r²SCAN predicts that ErAuAl4Si2 in R-3m has a density of 5.73 g/cm³, an energy above competing phases of -5 meV/atom and a states at Fermi level of 0.19 per eV per atom.
r²SCAN predicts that the sodium lead indium oxide Na₂PbIn₂O₆ in C2/m has a density of 6.27 g/cm³, an energy above competing phases of 44 meV/atom and a cohesive energy of 4.05 eV/atom.
r²SCAN predicts that Hf3SnO8 in P-1 (element: O, face: (-1 2 1)) has an energy of a vacancy of O in a face of 3.26 eV.
DD-RSH-CAM with spin-orbit coupling gives the rubidium silver niobium selenide Rb₂AgNbSe₄ in Fddd a calculated band gap of 3.43 eV.